DFT results

crystal, space group, theory, remark, top optical phonon [cm⁻¹]
orthorhombic TiVCSi, "Pmm2, orthorhombic", PET-MAD-S 1.6 (machine-learned potential), without LO-TO splitting, 732
trigonal HfTiSe2Te2, "P3m1, trigonal", HSE06+D3(BJ), without LO-TO splitting, 313